{"compound": "W", "space_group": "Im-3m", "system": "free-standing 1.12 nm thick (110) film, 5 atomic layers, with 7 N atoms/nm² adsorbed in an ordered layer on the top face, 300 K, current along [001]", "method": "PBEsol on rescaled r²SCAN geometries", "remark": "not checked against measurements", "ballistic conductance per width [G₀/nm]": 12.6, "ballistic conductance per cross-sectional area [×10¹⁵ S/m²]": 0.876, "ratio to the bulk's ballistic conductance per area": 0.885, "ratio to the bulk's conductivity (at the same constant relaxation time)": 0.607, "ratio to the clean film's ballistic conductance (along the same crystal direction)": 0.683}
{"compound": "amorphous HfO2 surface model (OH coverage = 6.7 nm⁻²)", "system": "band of the Hf-Cl stretch of Cl bonded to Hf (mixed with the antisymmetric Hf-O stretch of OH bonded to two Hf; 2 modes per cell) at the reacting site before the step O-HfCl3* + H2O → O-HfCl2(OH)* + HCl (earlier: HfCl4 binds at O-H and loses Cl as HCl), 1.2 nm² cell", "method": "PBEsol", "remark": "one small patch, and a learned potential made the glass", "mean length of the stretching bonds [Å]": 2.345}
{"compound": "vertical stack of monolayer InSe (top) and polar monolayer α-In2Se3 (bottom)", "system": "1×1 on 1×1 cells, the polar layer strained to fit, as the polar layer's dipole switches from away from InSe to toward it", "method": "optB86b-vdW", "remark": "not checked against measurements; sensitive to the choice of valence shells", "change in energy [meV/Å²]": 0.96}
{"compound": "monoclinic ZrO2", "space_group": "P21/c", "system": "Cl on O's site next to Ta on Zr's site, charge +1, spin 1/2, on the O site with 3 Zr at a mean 2.09 Å, about C1 symmetry, nucleus: Zr with 7 O at 2.05 to 2.26 Å, 3.49 Å from the atom with the most spin", "method": "r²SCAN on HSE06 geometries", "remark": "hardly checked against measurements for such a metal; the isotropic part lacks core polarization; in a test radical the isotropic part was over 25% off the all-electron value", "axial ⁹¹Zr hyperfine coupling b (A∥ = a + 2b) [MHz]": 0.57}
{"compound": "Ta(110) (clean surface)", "system": "ordered monolayer of the alcohol C8H18O (R-OH → RO* + ½ H2, R = octyl), 4.35 molecules per nm², 1 per cell", "method": "rev-vdW-DF2", "remark": "this kind of calculation missed its lab check; such changes were mostly too negative", "change in work function on coating [eV]": -2.29}
{"compound": "zinc selenide", "system": "Zn-site Li paired with a Zn vacancy defect (Li_{Zn}–Vac_{Zn}), charge -1, atom: Se with 1 Se at 2.43 Å and 2 Zn at 2.49 Å, 1.9 Å from the defect", "method": "r²SCAN", "Bader charge of Se (ground state) [e]": -0.38, "change in the Bader charge of Se (from the perfect crystal) [e]": 0.42}
{"compound": "gaseous RuH2(CO)3", "system": "name: tricarbonyldihydridoruthenium", "method": "binary-encounter-Bethe (BEB) theory on Hartree-Fock orbitals with an ωB97M-V threshold", "remark": "not checked against measurements", "electron-impact ionization rate coefficient (Maxwellian electrons, kT = 2 eV) [m³/s]": 2.7e-16}
{"compound": "cubic diamond (carbon)", "system": "C self-interstitial (C_{i}), charge +1, D2 but nearly D2d symmetry, local vibrational mode: the highest of 2, mainly a stretch of C-C", "method": "r²SCAN", "isotope shift of the harmonic wavenumber (¹³C in place of ¹²C at the defect's C) [cm-1]": -36.4, "isotope shift of the harmonic wavenumber (¹³C in place of ¹²C at a C 1.28 Å from the defect's C) [cm-1]": -36.1}
{"compound": "single Pd adatom on θ-TaN(0001) carrying a complete NH layer on the next N sites", "system": "unreacted with the surface", "method": "RPBE", "remark": "the same calculation in r2SCAN+rVV10 missed its lab check; an idealized termination", "binding energy against the free atom (positive if bound) [eV]": 0.34}
{"compound": "the gas-phase reaction HF + SiCl(OSiH3)3 → HCl + SiF(OSiH3)3", "system": "second reactant: a molecular model of a chloride; surface modeled: silica", "method": "ωB97X-D3(BJ)", "reaction entropy at 298 K and 1 bar [J/(mol K)]": -7.0}
{"compound": "the reaction Si3H8* → SiH3SiH2* + SiH3* on Co/Si-terminated CoSi(100) precovered with 0.6 iPr-dad per nm²", "system": "1.56 nm² cell, iPr-dad: 1,4-diisopropyl-1,4-diazabutadiene", "method": "harmonic transition-state theory on rev-vdW-DF2", "remark": "this method missed its lab check on clean surfaces' barriers; an adsorbate has partly split; an adsorbed state may be short-lived; it may split as it lands", "log10 of the forward rate constant in s⁻¹ (200 °C)": 8.6, "log10 of the forward rate constant in s⁻¹ (300 °C)": 9.3, "log10 of the forward rate constant in s⁻¹ (400 °C)": 9.8}
{"compound": "zinc-blende Si0.5Ge0.5", "space_group": "No. 216", "system": "Si-site Hg (Hg_{Si}), an ordered alloy, charge +1, spin 3/2, about Td symmetry, nucleus: Si with 4 Ge at 2.40 Å, 6.8 Å from the atom with the most spin, mean of 12 alike, the higher in isotropic coupling's size of 2 such", "method": "HSE06", "remark": "the ground state is unsure; probably depends on the cell's size; sensitive to the k-mesh; the isotropic part lacks core polarization", "principal ²⁹Si hyperfine value (smallest in size) [MHz]": 0.77, "principal ²⁹Si hyperfine value (middle in size) [MHz]": 1.25, "principal ²⁹Si hyperfine value (largest in size) [MHz]": 1.35}
{"compound": "SiH4* → SiH3* + H* step on Si-terminated t-WSi2(112) at a N(CH3)2 precoverage of 4.0 nm⁻²", "system": "1.24 nm² cell", "method": "rev-vdW-DF2", "remark": "this method missed its lab check on clean surfaces' barriers; it binds differently on the clean surface", "energy of the transition state less that on the clean surface, both relative to the gas [eV]": 0.28}
{"compound": "Si(100)-(2×1), with one OH and one H on each dimer, and every OH on the same side of the row", "system": "N atom (in C4H12NSi; bonded to 2 C and Si; accepting an H bond from O) of the adsorbed product of the step O-H* + SiH2(NEt2)2 → O-SiH2(NEt2)* + HNEt2, coverage 0.85 per nm²", "method": "PBEsol ΔSCF on r²SCAN+rVV10 geometries", "remark": "not checked against measurements; the surface is metastable, as it has a lower form; the product may have lower forms", "core-level N 1s binding-energy shift (relative to N bonded to 2 C and Si in gaseous SiH2(NEt2)2) [eV]": -0.13}
{"compound": "additional C atom in a-Ti35Si22N43", "system": "in one cell, at the highest saddle of the easiest endless path, with nearby atoms Si 1.79, Si 1.94, Ti 1.94 Å away, without zero-point energy", "method": "RPBE on rescaled r²SCAN geometries", "remark": "not checked against measurements; a site's energy may be too low, if the glass itself settled; a most stable site has a host atom moved to another place, and a lower one may have been missed; for H in metallic glasses such barriers are mostly above the measured ones; a learned potential made the glass", "activation energy of diffusion [eV]": 2.59}
{"compound": "amorphous InGaZnO4 (a-InGaZnO4)", "system": "In atom (bonded to 5 O; to 6 O without the defect; 2.37 Å from the defect) at an O vacancy with one H 4.1 Å away (charge -1; as H on metal; the missing O was bonded to 2 Ga and 1 Zn; the metals nearest to the vacant site are In at 2.0 Å, In at 2.1 Å, In at 2.4 Å, Ga at 2.8 Å and Ga at 3.5 Å)", "method": "LAK on r²SCAN geometries", "remark": "such values missed their lab check, which had only other elements; a learned potential made the glass; it may ionize in a larger cell; metals trap two of the electrons, and in HSE06 such forms are almost never as stable as charge +1", "quadrupole coupling C_Q of ¹¹⁵In [MHz]": -343}
{"compound": "the aqueous cleavage of the Si-N bond of Si(OH)-NH at a corner of the cage Si4(NH)6, whose other corners bear H (a cluster model of silicon nitride) by F⁻", "system": "3 further explicit waters, etchant at 1 mol/L, associative path", "method": "ωB97M-V/SMD//B3LYP-D4", "remark": "this method missed its lab check", "electronic energy of the intermediate relative to the separated reactants (adduct) [kJ/mol]": -50.2, "electronic energy of the second transition state relative to the separated reactants (Si-N breaks and 2 H transfers) [kJ/mol]": -21.6}
{"compound": "surface decomposition of C2H5* to CH3CH* + H* on the Al termination of Ni2Al3(10-11)", "method": "harmonic transition-state theory on optB88-vdW//rev-vdW-DF2", "remark": "the same calculation in rev-vdW-DF2 missed its lab check on barriers", "log10 of the forward rate constant in s⁻¹ (200 °C)": -2.1, "log10 of the forward rate constant in s⁻¹ (300 °C)": 0.5, "log10 of the forward rate constant in s⁻¹ (400 °C)": 2.3, "log10 of the backward rate constant in s⁻¹ (300 °C, per site at unit coverages)": -0.4}
{"compound": "2H-phase MoSe2 (P63/mmc) with 2.08% C-for-Se substitution (dopant concentration 6.7×10²⁰ cm⁻³)", "system": "bulk layered crystal, periodic array of neutral dopants, at the undoped r2SCAN+rVV10 lattice, no spin-orbit coupling", "method": "TASK on r²SCAN+rVV10 geometries", "remark": "not checked against measurements", "theoretical mean energy of the impurity band in the gap (above the valence band edge) [eV]": 0.84, "theoretical bottom of the impurity band in the gap (above the valence band edge) [eV]": 0.82, "theoretical top of the impurity band in the gap (above the valence band edge) [eV]": 0.90, "filling of the impurity band in the gap [%]": 0.0, "share on C of the impurity band in the gap [%]": 15, "share on C's neighbors of the impurity band in the gap [%]": 12}
{"compound": "rearranged form of fluorinated wurtzite ZnO(10-10), with F", "system": "recoil ejection of F from the surface, kick along the outward normal to the F atom, which has 3 F-Zn bonds to the surface and lies 1.93 Å below the highest atom, 1.34 nm² cell at 0 K, one trajectory after a recoil of 7.238 eV", "method": "r²SCAN molecular dynamics", "force pulling the F back (at 6.35 fs) [eV/Å]": 1.56, "force pulling the F back (at 13.07 fs) [eV/Å]": 2.57, "force pulling the F back (at 19.28 fs) [eV/Å]": 2.72, "force pulling the F back (at 27.92 fs) [eV/Å]": 2.35, "force pulling the F back (at 38.43 fs) [eV/Å]": 1.80, "force pulling the F back (at 49.03 fs) [eV/Å]": 1.04}
{"compound": "OH-terminated α-Al2O3(0001) with 15.3 bridging OH nm⁻²", "system": "band of the rock of CH3 bonded to Si (the 2nd highest in wavenumber of 3 such; 2 modes per cell) at the reacting site before the step O-SiMe3* + Al2Me6 → O-Al2Me5* + SiMe4 (earlier: SiMe3(NMe2) binds at O-H and loses NMe2 as HNMe2), 1.4 nm² cell", "method": "r²SCAN+rVV10", "remark": "such values missed their lab check in r2SCAN+rVV10", "harmonic wavenumber (intensity-weighted mean) [cm-1]": 761}
{"compound": "β-Si3N4(0001) with 6.0 NH2 and 6.0 NH per nm²", "system": "reaction N-TaCl4* + N2H4 → N-TaCl3(NHNH2)* + HCl (co-reactant's ligand exchange; following N-H* + TaCl5 → N-TaCl4* + HCl; the grafted Ta is bonded to one N of the surface; one surface proton has also moved), 1.50 nm² cell", "method": "r²SCAN+rVV10", "remark": "not checked against measurements", "adsorption energy before reaction (negative if bound) [eV]": -1.03, "reaction energy (from the separated reactants to the separated products, at the best site found) [eV]": 0.47}
{"compound": "amorphous indium gallium zinc oxide with an atomic ratio of In:Ga:Zn = 1:2:1", "system": "99 O atoms, defect-free, quenched sample 8", "method": "r²SCAN", "remark": "not checked against measurements; a learned potential made the glass", "standard deviation over atoms of the initial-state O 1s shift [eV]": 0.34, "lowest initial-state O 1s binding-energy shift (relative to their mean) [eV]": -0.75, "highest initial-state O 1s binding-energy shift (relative to their mean) [eV]": 0.93}
{"compound": "amorphous Ga-Zn oxide (Ga:Zn = 1:2)", "system": "Zn atom (bonded to 5 O; to 4 O without the defect; 2.69 Å from the defect) at interstitial H (charge -1; as a hydroxyl; nearest metals Ga at 2.3 Å, Zn at 2.4 Å, Zn at 2.6 Å, Zn at 2.7 Å and Zn at 3.0 Å)", "method": "r²SCAN", "remark": "not checked against measurements; a learned potential made the glass; metals trap two of the electrons, and in HSE06 such forms are almost never as stable as charge +1; includes a lasting rearrangement of the glass; without the cell's charged background, about 0.2 eV higher per unit of positive charge; with the core hole its sign may differ", "initial-state Zn 1s binding-energy shift (relative to its element's mean in the defect-free film) [eV]": 0.07, "initial-state Zn 1s binding-energy shift (relative to the same atom without the defect) [eV]": 0.08}
{"compound": "TiN(100) surface without adsorbates", "system": "one impact of a neutral 35 eV Ar atom, incident along the normal, aimed at a point 0.1 Å from the middle of the widest gap between the top atoms, on a line that passes 1.40 Å from N at the top and 1.58 Å from N at the top, slab at 0 K, depths below the host's highest atom, negative above it", "method": "r²SCAN molecular dynamics", "remark": "one trajectory, not a mean", "kinetic energy of the slab (at 1 fs) [eV]": 0.00, "kinetic energy of the slab (at 6 fs) [eV]": 0.00, "kinetic energy of the slab (at 11 fs) [eV]": 0.00, "kinetic energy of the slab (at 16.1 fs) [eV]": 0.03, "kinetic energy of the slab (at 21.4 fs) [eV]": 0.69, "kinetic energy of the slab (at 26.5 fs) [eV]": 3.81}
{"compound": "C_O with added H near the a-HfO2/a-InGaZn4O7 interface", "system": "0.2 Å into the amorphous HfO2 from interface 1", "method": "HSE06", "remark": "one site in one model; its depth differs with its charge", "net spin moment (charge state 0) [μB]": 1, "largest Hirshfeld spin of one atom, on C (charge state 0) [μB]": 0.52}
{"compound": "amorphous indium gallium zinc oxide with an atomic ratio of In:Ga:Zn = 2:1:2", "system": "O atom (bonded to 1 In, 1 Ga and 2 Zn; 3.02 Å from the defect) at an O vacancy (charge 0; the missing O was bonded to 2 In and 1 Ga; nearest metals In at 1.5 Å, In at 2.0 Å, Ga at 2.1 Å, Ga at 3.2 Å and Zn at 3.4 Å)", "method": "HSE06 on r²SCAN geometries", "remark": "such values missed their lab check; a learned potential made the glass", "quadrupole coupling C_Q of ¹⁷O [MHz]": 1.77}
{"compound": "silicon interfacial diffusion at the coincidence-lattice interface of Mo(110) against Si3N4(0001) in its β phase", "system": "matched at 15:2 surface cells, rotated by 19.5°, Si3N4 strained by 3.6% and 1.5%", "method": "PBEsol", "remark": "the same calculation in r2SCAN missed its lab check; an idealized interface", "energy of the substitutional Si above the most stable state of Si there [eV]": 0.00, "energy of the pair of substitutional Si and a vacancy on Mo sites above the most stable state of Si there [eV]": 0.84, "energy of the Si interstitial or interstitialcy above the most stable state of Si there [eV]": 0.69}
{"compound": "isolated Ag adatom on strained Mo(110) (in-plane ε_xx = ε_yy = −1.5%)", "method": "RPBE", "remark": "the same calculation in r2SCAN+rVV10 missed its lab check on metal adatoms", "adsorption energy from the free atom (negative if bound) [eV]": -2.259}
{"compound": "reaction Ir(acac)(CO)2* + O* → Ir(CO)2* + CH3C(O)2CHC(CH3)O* on Ir(111) precovered with 5.0 O per nm²", "system": "1.61 nm² cell, acac: acetylacetonate", "method": "harmonic transition-state theory on optB88-vdW//rev-vdW-DF2", "remark": "the same calculation in rev-vdW-DF2 missed its lab check on clean surfaces' barriers; the barrier may be too high, as the path starts above the reactants' lowest state; only an estimate, as no saddle converged; may be too fast, as any rise to the separated fragments isn't counted", "log10 of the forward rate constant in s⁻¹ (200 °C, per site at unit coverages)": -6.2, "log10 of the forward rate constant in s⁻¹ (300 °C, per site at unit coverages)": -2.7, "log10 of the forward rate constant in s⁻¹ (400 °C, per site at unit coverages)": -0.3}
{"compound": "reaction 3 Ni(CO)4(g) + Al(CH3)3(g) -> Ni3Al(s) + 12 CO(g) + 3 CH3(g), per formula unit of Ni3Al", "method": "RPBE//rev-vdW-DF2", "remark": "this method missed its lab check, putting depositions too far uphill", "electronic reaction energy [eV]": 11.30, "reaction free energy with each gas at 1 bar (200 °C) [eV]": 3.37, "reaction free energy with each gas at 1 bar (300 °C) [eV]": 1.88, "reaction free energy with each gas at 1 bar (400 °C) [eV]": 0.42}
{"compound": "substrate-free HfO2 film with a thickness of 6 cation layers, cut parallel to the (100) plane of the polar Pca21 crystal", "system": "polar axis c, 1×2 cell, bare, doped with 2 Lu for Hf and 1 O vacancy per 51 Å² cell, dopants in the outermost cation layer", "method": "r²SCAN+rVV10", "remark": "not checked against measurements; the doped film is only metastable", "mean change on doping in the bond vectors of cation layer 1 (counted from the face near the dopants) [Å]": 0.50, "mean change on doping in the bond vectors of cation layer 2 (counted from the face near the dopants) [Å]": 0.14, "mean change on doping in the bond vectors of cation layer 3 (counted from the face near the dopants) [Å]": 0.04, "mean change on doping in the bond vectors of cation layer 4 (counted from the face near the dopants) [Å]": 0.01, "mean change on doping in the bond vectors of cation layer 5 (counted from the face near the dopants) [Å]": 0.01, "mean change on doping in the bond vectors of cation layer 6 (counted from the face near the dopants) [Å]": 0.00}